Simulation summary

Calculations on polar orthorhombic (Pca21) HfO$_2$ with Y on 6.25% of the cation sites and Nb on 6.25% of the cation sites ((001) film with ε$_{xx}$ = ε$_{yy}$ = -2% in the film plane, one Hf$_{28}$Y$_2$Nb$_2$O$_{64}$ SQS supercell, all polar units switched together via the tetragonal phase) with r2SCAN+rVV10 yield a V$_{TS}$ per cation of 32.45 Å³ and a calculated energy gap (at the transition state) of 3.7 eV.